DFT results

With transition-state theory on ωB97M-V//r²SCAN+rVV10, we obtain for (cyclopentadienyl)trimethoxohafnium adsorbed on a full inhibitor layer of bis(dimethylamino)dimethylsilane (bound by SiMe2(NMe2)2 + H* → SiC4H12N* + C2H7N; 2.1 per nm²), less one molecule per cell, on amorphous SiO2 with 4.1 OH/nm² (1.45 nm² cell) (remark: not checked against measurements; one patch of a glass that a learned potential made; the reference layer relaxed to a lower form; the slab has a lower form; with estimated vibrations) an Arrhenius E_a for molecular desorption at 250 °C of 0.87 eV, a log10 of the rate coefficient for molecular desorption in s⁻¹ at 150 °C of 8.0, a log10 of the rate coefficient for molecular desorption in s⁻¹ at 250 °C of 10.0 and a log10 of the rate coefficient for molecular desorption in s⁻¹ at 350 °C of 11.3.